[ωB97M-V/SMD//B3LYP-D4] first TS of OH⁻ cleaving the Si–O bond of Si(OSiH3)(OH)F–OSiH3, a SiO2 cluster, with N(CH3)4⁺ present, in aqueous solution, 3 further explicit waters, etchant at 1 mol/L, its parts already together, associative path; at this point: Si-O forms and 2 H transfers: Si–O(leaving group) Wiberg bond index = 0.69, intrinsic atomic orbital (IAO) charge on the Si center = 1.92 e, leaving-oxygen IAO charge = -1.02 e, Si-O Wiberg bond order (forming bond) = 0.22
[ωB97M-V/SMD//B3LYP-D4] the transition state in the aqueous cleavage of the Si-O bond of Si(CH=CH2)(CH3)2-OSiH3 (a cluster model of a silylated oxide or low-k film) by acid hydrolysis with H3O⁺, 3 further explicit waters, etchant at 1 mol/L, direct path with no adduct; at this point: Si-O forms, Si-O breaks and H transfer: Si–O(leaving group) Wiberg bond index = 0.51, intrinsic atomic orbital (IAO) charge on the Si center = 1.52 e, leaving-oxygen IAO charge = -0.84 e, Si-O Wiberg bond order (forming bond) = 0.07
[ωB97M-V/SMD//B3LYP-D4] the second transition state in the aqueous cleavage of the Si-O bond of Si(CH3)2F-OSiH3 (a cluster model of a low-k organosilicate) by water (helped by H3PO4), 3 further explicit waters, etchant at 1 mol/L, associative path; at this point: Si-O breaks and 2 H transfers: Si–O(leaving group) Wiberg bond index = 0.39, intrinsic atomic orbital (IAO) charge on the Si center = 1.72 e, leaving-oxygen IAO charge = -0.93 e
[ωB97M-V/SMD//B3LYP-D4] first transition state in the aqueous cleavage of the Si-O bond of Si-OH at a corner of the cube Si8O12, whose other corners bear H (a cluster model of SiO2) by water, 3 further explicit waters, in pure water, associative path; at this point: Si-O forms: Si–O(leaving group) Wiberg bond index = 0.73, intrinsic atomic orbital (IAO) charge on the Si center = 1.91 e, leaving-oxygen IAO charge = -0.87 e, Si-O Wiberg bond order (forming bond) = 0.23
[ωB97M-V/SMD//B3LYP-D4] second transition state in the aqueous cleavage of the Si-O bond of Si(CH2CH2CF3)(CH3)2-OSiH3 (a cluster model of a silylated oxide or low-k film) by HF2⁻, 3 further explicit waters, etchant at 1 mol/L, associative path; at this point: Si-O breaks and H transfer: Si–O(leaving group) Wiberg bond index = 0.19, intrinsic atomic orbital (IAO) charge on the Si center = 1.56 e, leaving-oxygen IAO charge = -0.95 e
[ωB97M-V/SMD//B3LYP-D4] fifth transition state in the aqueous cleavage of the Si-O bond of SiF3-OSiH3 (a cluster model of SiO2) by H3PO4, 2 further explicit waters, etchant at 1 mol/L, associative path; at this point: Si-O breaks: Si–O(leaving group) Wiberg bond index = 0.06, intrinsic atomic orbital (IAO) charge on the Si center = 2.01 e, leaving-oxygen IAO charge = -0.89 e
[ωB97M-V/SMD//B3LYP-D4] the second intermediate in the aqueous cleavage of the Si-O bond of SiF3-OSi(OH)3 (a cluster model of SiO2) by OH⁻, 2 further explicit waters, etchant at 1 mol/L, associative path; at this point: adduct: Si–O(leaving group) Wiberg bond index = 0.57, intrinsic atomic orbital (IAO) charge on the Si center = 1.95 e, leaving-oxygen IAO charge = -1.04 e
[ωB97M-V/SMD//B3LYP-D4] second TS in the aqueous Si-O bond-breaking reaction between H3PO4 and the Si(OH)2F-OSiH3 cluster model of SiO2, 2 further explicit waters, etchant at 1 mol/L, associative path; at this point: H transfer: Si–O(leaving group) Wiberg bond index = 0.45, intrinsic atomic orbital (IAO) charge on the Si center = 1.93 e, leaving-oxygen IAO charge = -0.92 e